DFT results

PBEsol+D3(BJ) predicts that trigonal CsKSF$_{6}$ [#149] has a calculated lowest direct band-gap energy E$_{dir}$ of 4.137 eV.

DFT (LDA) predicts that triclinic C$_{5}$H$_{5}$NTe$_{3}$ [#2] (remark: doubtful: it includes the strain energy of another functional's geometry) has an E$_{form}$ of 0.28 eV per atom.